Calculated properties

formula & symmetry & functional & remark & mixing enthalpy with respect to Fm-3m SnTe and Fm-3m PbTe [meV/atom] \\
\hline
SnPb3Te4 & Pm-3m & r2SCAN+rVV10 & doubtful: the cell and its end members may not have kept one structure & 5.330 \\
Sn3PbTe4 & Pm-3m & MACE-MPA-0 (machine-learned potential) & doubtful: the cell and its end members may not have kept one structure & 3.520 \\